{"formula": "amorphous Ga-Zn oxide (Ga:Zn = 1:5)", "case": "O atom (of those within 4 Å) whose 1s level changes most at an O vacancy (charge +2)", "xc": "HSE06 on r2SCAN geometries", "remark": "such values missed their lab check; a learned potential made the glass; some sites include a lasting rearrangement of the glass", "¹⁷O C_Q magnitude (mean of 29 sites) [MHz]": 3.28, "smallest absolute ¹⁷O NQCC (C_Q) of 29 oxygen sites [MHz]": 0.90, "highest absolute value of C_Q(¹⁷O) across 29 sites [MHz]": 5.62, "SD (1σ) of abs(C_Q) for ¹⁷O over 29 sites [MHz]": 1.26, "mean abs(C_Q) of ¹⁷O bonded to 1 Ga and 2 Zn (5 sites) [MHz]": 4.80, "mean abs(C_Q) of ¹⁷O bonded to 1 Ga and 3 Zn (12 sites) [MHz]": 3.03}